Simulation summary

Formula  Space group  Functional  Remark  net magnetic moment μ [μ_B/atom]
LaAu4In  F-43m  r²SCAN  -  0.00
Ce2Pt8P  Amm2  r²SCAN  the magnetic order is undecided  0.17
Fe6CoAl  P4/mmm  r²SCAN  -  2.18
Pd4Au3Ga  I4/mmm  r²SCAN  -  0.00
Cd3Se2S  Cmc21  r²SCAN+rVV10  -  0.00
HoScOs  Pnma  r²SCAN  4f moments left out  0.00
CuRuO4  Cmmm  r²SCAN  -  0.00
CaTiPd6  P4/mmm  r²SCAN  -  0.00
Li3YMg4  P4/mmm  r²SCAN  -  0.00
Sr5Bi3N  P63/mcm  r²SCAN+rVV10  -  0.00
As4S10  R3c  r²SCAN  -  0.00
Ca6YMn(BO3)6  P-1  r²SCAN+U  the magnetic order is undecided  0.12
Ti13Ni2  P-1  r²SCAN+rVV10  -  0.00
Sc5AsS4  Immm  r²SCAN  -  0.00
Ca2W3O8  Cm  r²SCAN+rVV10  -  0.00
stannite Cu2ZnSiTe4  -  HSEsol  -  0.00
YGa3  Pm-3m  r²SCAN  -  0.00
Fe2As  P4/nmm  r²SCAN  -  0.00
PdAg2  C2/m  r²SCAN+rVV10  -  0.00
La2InTe  Cmcm  r²SCAN+rVV10  -  0.00
TiMo7  Im-3m  r²SCAN  -  0.00
KNaMnO2  C2/c  r²SCAN+U  -  0.00
Cu2HgGeTe3S  Cm  r²SCAN+rVV10  -  0.00
Ga4Bi3As  I-42m  r²SCAN+rVV10  -  0.00